| Compound | Symmetry | Method | Formation energy per atom [eV per atom] |
|---|---|---|---|
| BaAl2SnO6 | P4/mmm | SevenNet-l3i5 (machine-learned potential) | -2.19 |